Crystal  Space group  System  Theory  Remark  Result
Si46N32C26H28 model of a-SiCN:H at 21 at% H  -  reaction Si-N + NH3 → Si-NH2 + H-N of one molecule with one Si-N bond, at one Si–N bond (1.84 Å) chosen for its low-lying transition state, where the attacked Si has 1 N and 3 C neighbors and the leaving N has 3 Si, at 84° and 132° to the bond  rev-vdW-DF2 on r2SCAN+rVV10 geometries  not checked against measurements; the glass is a bond-switching model; this glass's gap and easiest reactions may be those of defects  reactant complex energy with respect to the isolated molecule and the empty glass -0.20 eV
monoclinic hafnia  -  H in an interstitial position complexed with a La-for-Hf substitution, total magnetic moment 1 μB for q = -1 and 0 μB for q = -2, metastable configuration at q = -1  r²SCAN  one charge is never the lowest (negative U); the host also self-traps holes; such energies were too low in their lab check  vertical luminescence energy for valence-band hole capture, initial defect charge -2 0.44 eV; E_opt (vertical), hole photoionization to the valence band from charge -1 3.76 eV
unimolecular decomposition of the free MoCl4Br cation to Cl + MoCl3Br⁺  -  -  ωB97M-V//ωB97X-D3(BJ)  not checked against measurements  dissociation energy at 0 K 1.19 eV
a-Si3N4 with 4.3 NH2/nm² and 4.3 NH/nm²  -  reaction N-H* + HfCl4 → N-HfCl3* + HCl at a full inhibitor layer of methanesulfonic acid (bound by MeSO3H + NH2* → CH3SO3* + NH3; 3.4 per nm²), at a gas pressure of 10 Pa, in a 1.16 nm² simulation cell  transition-state theory on r2SCAN+rVV10  not checked against measurements; its edge-sharing tetrahedra may be unusually reactive; one patch of a glass that a learned potential made; the slab has a lower form; with estimated vibrations  log10 of the net rate per site in s⁻¹ at 150 °C, ignoring competing reactions -13.1; log10 of the net rate per site in s⁻¹ at 250 °C, ignoring competing reactions -8.3; log10 of the net rate per site in s⁻¹ at 350 °C, ignoring competing reactions -6.7
slab model of the monoclinic Hf0.5Zr0.5O2 (100) surface (P21/c, free-standing, 6 cation layers)  -  clean slab, biaxial strain ε = -1.5%, Hf planes alternating with Zr planes  r2SCAN+rVV10  this method missed its lab check  interlayer relaxation between cation layers 1 and 2 relative to the bulk (numbered from the surface, averaged over both faces) -1.8 %; interlayer relaxation between cation layers 2 and 3 relative to the bulk (numbered from the surface, averaged over both faces) 0.3 %; interlayer relaxation between cation layers 3 and 4 relative to the bulk (numbered from the surface, averaged over both faces) -0.2 %
gas-phase dissociative ionization e⁻ + Ru(acac) → Ru + acac⁺ (rearranged) + 2 e⁻  -  acac: acetylacetonato  B2GP-PLYP-D3(BJ)//ωB97X-D3(BJ)  not checked against measurements; a ground state's spin is unsure; an atom's spin-orbit lowering may be too small  reaction threshold energy from thermochemistry at 0 K 11.69 eV
SiOₓ glass (x = 1.5, simulated as Si44O66)  -  one H2 molecule, transition-state structure in the ring of 10 Si and 9 O forming one cell's limiting constriction, whose centre lies 2.51 Å from the nearest atom of the undistorted network, shortest contact 2.22 Å from guest H to host O  r2SCAN+rVV10  the glass is a bond-switching model  harmonic vibrational frequency of the guest's highest mode with the glass atoms frozen 4410 cm-1; 2nd largest harmonic wavenumber of the guest species with the host immobilized 430 cm-1; 3rd highest harmonic frequency from the guest-only partial Hessian 340 cm-1; guest harm. vib. freq. (4th highest, glass fixed) 250 cm-1; guest harm. vib. freq. (5th highest, glass fixed) 170 cm-1
neon–titanium neutral-atom pair in isolation  -  most stable electronic state found, E = 0 for the dissociated atoms  scalar-relativistic CCSD(T)  not checked against measurements  pair interaction energy at an interatomic distance of 2.6 Å 0.266 eV; pair interaction energy at an interatomic distance of 2.8 Å 0.178 eV
gaseous Ta(SiMe3)Cl4  -  name: tetrachloro(trimethylsilyl)tantalum  binary-encounter-Bethe (BEB) theory on Hartree-Fock orbitals with an ωB97M-V threshold  not checked against measurements; Hartree-Fock's electronic state may differ from DFT's  k_iz (Maxwellian, T_e = 2 eV) 5e-16 m³/s; k_iz (Maxwellian, T_e = 3 eV) 4.5e-15 m³/s; k_iz (Maxwellian, T_e = 5 eV) 3.3e-14 m³/s; k_iz (Maxwellian, T_e = 10 eV) 1.8e-13 m³/s
hydroxylated α-Al2O3(0001) termination with 15.3 μ-OH/nm²  -  intact adsorbed hexafluoroacetylacetone (enol), surface coverage 0.73 nm⁻²  r2SCAN on r2SCAN+rVV10 geometries  at best metastable, as a reacted form is lower  adsorption-induced vacuum level shift ΔE_vac (relative to the surface without adsorbate) 0.12 eV
clean (2 × 1) Si(001) surface  -  band of the umbrella of SiH3 bonded to Sn (one mode per cell) at the reacting site after the step SiH4(g) → SiH3* + H* (at the two atoms of one dimer (bare Si and bare Sn)), cell covering 2.4 square nanometres  r2SCAN+rVV10  not checked against measurements; this method's intensities are noisy on Si and Ge, and weak ones by twofold or more; the product may have lower forms  IR intensity per cell from the dynamic dipole normal to the surface 150 km/mol
aluminum–strontium neutral-atom pair in isolation  -  lowest electronic state found, unrestricted calculation  scalar-relativistic ωB97M-V  unlike r2SCAN's  2M_S at R = 0.35 Å 1; 2M_S at R = 0.8 Å 1; 2M_S at R = 2.8 Å 1
conversion of CH3C(O)OOH and SiH2(OH)(AsH2) to CH3COOH and SiH2(OH)(OAsH2) in an aqueous medium  -  in pure water, 1 M undissociated molecules, continuum solvation only  DLPNO-CCSD(T)/CBS//B3LYP-D4 plus ωB97M-V/SMD solvation  checked against only a few measurements  reaction Gibbs energy Δ_rG at 25 °C -393.3 kJ mol⁻¹
the aqueous equilibrium C4H8NO4⁺ ⇌ C4H7NO4 + H⁺  -  ligand, in any protonation state: iminodiacetate  DLPNO-CCSD(T)/CBS//B3LYP-D4 plus ωB97M-V/SMD solvation with no outer waters and a literature proton hydration energy  the same calculation in ωB97M-V/SMD missed its lab check; the method's mean absolute error on like measurements is 3.2 log units  dissociation constant (pKa, 25 °C) 1.7
Br atom elimination from SiHBr2 upon gas-phase electron capture to leave the SiHBr⁻ anion  -  -  B2GP-PLYP-D3(BJ)//ωB97X-D3(BJ)  not checked against measurements  reaction threshold energy from thermochemistry at 0 K 1.42 eV
boron nitride (BN)  F-43m, #216  N-site vacancy complexed with an As-for-N substitution, in the lowest-energy configuration along its migration path  GGA-PBEsol  not checked against measurements  minimum principal component of the elastic dipole tensor, charge state +1, Fermi level at the valence band maximum (positive for expansion) 12.6 eV; median eigenvalue of P_ij for q = +1 and E_F = E_v (positive = lattice expansion) 33.4 eV; P_1 in the +1 charge state for E_F = E_v (elastic dipole principal values ordered P_1 ≥ P_2 ≥ P_3, positive for dilatation of the crystal) 35.4 eV
Ge-doped, O-deficient polar orthorhombic Pca2_1 ZrO2 with Ge on 3.12% of cation sites and uncompensated vacancies on 1.56% of O sites  -  zero stress, single Zr31GeO63 SQS cell, homogeneous polarization switching with polar and spacer layers interchanged  r2SCAN+rVV10  -  mean anion displacement between the two polarization states, relative to the cations 0.535 Å; effective anion charge averaged over the switching path -1.96 e
aqueous-phase [VO(H3SiO4)(OH)2]  -  tetrahedral, singlet, ligand bound by 1 O, protonated at O ×3; ligand, in any protonation state: silicate  ωB97M-V/SMD//B3LYP-D4 with 12 explicit outer waters  -  net intrinsic atomic orbital charge of the outer-sphere water molecules 0.33 e
wurtzite AlN  P63mc  interstitial Mo  r2SCAN with HSE06 band edges  a lower state may be missing; an unsure finite-size correction; such peaks were too low in GaN  free-to-bound emission peak (radiative hole capture, initial q = +1) 1.83 eV
zirconium monosilicide (ZrSi)  Cmcm, #63  Zr–Si vacancy pair  r²SCAN  this method missed its lab check on diffusion in compounds  effective E_f of the defect in stoichiometric material at 300 °C 3.89 eV
gallium nitride (GaN)  P6_3mc, #186  O_N at the PSF on the (11-20) plane, 1/2[1-101] translation, in the +1 charge state  r²SCAN  -  QTAIM charge of O in the site adjacent to the fault plane -1.35 e; d_NN(O), site closest to fault plane 1.952 Å; QTAIM charge of O at a site remote from the fault -1.35 e; distance between O and its closest neighboring atom, far from the fault 2.029 Å
gas-phase dissociation MeCHO⁺ → HCO⁺ + CH3  -  parent molecule: acetaldehyde  ωB97M-V//ωB97X-D3(BJ)  not checked against measurements  dissociation energy at 0 K 1.72 eV
Be-Sn co-doped wurtzite AlN with 16.7% Be and 16.7% Sn on the cation sites  -  no applied stress, one SQS realization with cell contents Al32Be8Sn8N48, uniformly poled (one domain)  HSE  not checked against measurements  33 component of the piezoelectric stress tensor e 1.41 C m⁻²; 31 component of the piezoelectric stress tensor e -0.55 C m⁻²; 15 component of the piezoelectric stress tensor e -0.28 C m⁻²; substrate-clamped piezoelectric coefficient (e31,f) -0.98 C m⁻²
polar o-HfO2 with 6.25% of the cations replaced by La and 1.56% of the O sites left vacant as compensation  -  (001) film, -2% biaxial strain, one Hf30La2O63 SQS  r2SCAN+rVV10  not checked against measurements  unit-cell edge length a 5.158 Å; unit-cell edge b 4.943 Å; c lattice parameter 5.160 Å
a-SiO2 (4.1 OH/nm²)  -  MoO2Cl2 adsorbed on a full inhibitor layer of dichlorodimethylsilane (bound by SiMe2Cl2 + H* → SiC2H6Cl* + HCl; 2.8 per nm²), cell footprint 1.45 nm²  r2SCAN+rVV10  not checked against measurements; one patch of a glass that a learned potential made; the slab has a lower form  molecular E_ads, negative for exothermic adsorption -0.44 eV
polar o-HfO2 with 12.5% of the cations replaced by Al and 3.12% of the O sites left vacant as compensation  -  zero external stress, random alloy modelled by one Hf28Al4O62 SQS  LDA  not checked against measurements; a more distorted form of the stress-free polar phase is lower  unit-cell edge length a 5.182 Å; unit-cell edge b 4.937 Å; c lattice parameter 4.980 Å
PH3 adsorbed on bare Ir(111)  -  coverage 0.98 per nm², intact  r2SCAN+rVV10  this method missed its lab check; at best metastable, as a reacted form is lower in r2SCAN+rVV10  adsorption energy, negative when adsorption is favourable -2.10 eV
Ru(0001) (clean surface)  -  reaction Ru(dmpd)2 → C14H21Ru* + H* (by C-H scission; Ru(dmpd)2 = bis(2,4-dimethylpentadienyl)ruthenium), at a gas pressure of 10 Pa, in a 1.01 nm² simulation cell  transition-state theory on rev-vdW-DF2//r2SCAN+rVV10  this method missed its lab check on sticking probabilities; crowded by its periodic images  log10 of the backward rate constant (s⁻¹) at 250 °C 5.7; log10 of the reactive sticking coefficient at 250 °C 0.0
SbOCl2(OH)3²⁻ ion in water solution  -  octahedral coordination, spin singlet  B3LYP-D4/C-PCM with no outer waters  -  d(O–H) of the most positively charged hydrogen 0.971 Å; ZPE 113.5 kJ mol⁻¹; number of atoms coordinated to Sb 6
gas-phase reaction HfCp2Cl2 + Si(OH)2(OSiH3)2 → Hf(OSi(OH)(OSiH3)2)CpCl2 + CpH  -  second reactant: a molecular model of a geminal silanol; surface modeled: silica  PBE0-D3(BJ)//ωB97X-D3(BJ)  not checked against measurements  enthalpy of reaction at 298 K -20.7 kJ mol⁻¹
OH overlayer on ScSi(010) (mixed Sc/Si termination, c < a < b)  -  1.16 nm² of surface per periodic cell  RPBE//rev-vdW-DF2  not checked against measurements; the surface itself rearranges  average formation energy per adsorbate at a coverage of 6.9 nm⁻², relative to gas-phase H2O and H2 -1.25 eV; average formation energy per adsorbate at a coverage of 8.6 nm⁻², relative to gas-phase H2O and H2 -1.21 eV; average formation energy per adsorbate at a coverage of 10.3 nm⁻², relative to gas-phase H2O and H2 -1.17 eV; average formation energy per adsorbate at a coverage of 12.0 nm⁻², relative to gas-phase H2O and H2 -1.07 eV; average formation energy per adsorbate at a coverage of 13.8 nm⁻², relative to gas-phase H2O and H2 -0.99 eV
fluorine–strontium neutral-atom pair in isolation  -  lowest electronic state found, head-on collision, vs. center-of-mass energy  scalar-relativistic r2SCAN  not checked against measurements  distance of closest approach r_0 at E = 1 eV 1.471 Å; distance of closest approach r_0 at E = 3 eV 1.419 Å; distance of closest approach r_0 at E = 10 eV 1.291 Å; distance of closest approach r_0 at E = 30 eV 1.098 Å; distance of closest approach r_0 at E = 100 eV 0.864 Å; distance of closest approach r_0 at E = 300 eV 0.661 Å